First-principles data

BaPbS2 (Pm) by r²SCAN => mean bond length between the Pb site and its 3 nearest neighbours 2.817 Å